| formula | space group | case | method | remark | result |
|---|---|---|---|---|---|
| tetragonal Fe5Ni | #123 | uniaxially strained by -1.5% along [001] | hybrid DFT (HSE06) | not the ground state | total magnetic moment per atom 2.7 Bohr magnetons per atom |
| CoMg | Pm-3m | - | optPBE-vdW | - | density of states within about 0.2 eV of the Fermi energy 1.654 states/eV per atom; average Fermi velocity 2.322 10⁵ m/s; spin polarization ratio near the Fermi energy -80.55 %; largest local spin magnetic moment μ_spin 0.728 μ_B |
| orthorhombic LaAgOS | #67 | - | DFT-PBEsol | without LO-TO splitting | maximum zone-center phonon frequency (no LO-TO splitting) 460 cm⁻¹ |
| NbTi5C6 | P-3m1 | -1.5% uniaxial strain along [0001] | HISS | - | volume per atom 10 A^3/atom |